## GePtS2Se2, I-on-Se substitution (I_{Se}) in a sheet, 1 in 12
DFT (PBEsol) results
energy of substitution: 0.62 eV

## GeTiO3, two-dimensional (2D) nanosheet
HSE06 hybrid DFT results
E_vac − E_CBM: 3.61 eV

## IrCu2Al3 in No. 65, neutral antisite Cu on the Al sublattice (Cu_{Al}) (8-fold site), 24-atom cell, from the pure elements
rSCAN results
remark: doubtful: it includes the strain energy of another functional's geometry
defect formation energy: 0.74 eV

## AlN in F-43m, (110) surface, 4.6 Å film
HSE06@PBE results
E_vac − E_CBM: 3.20 eV
experiment: AlN (wurtzite, P63mc): electron affinity 1.9 eV (298 K)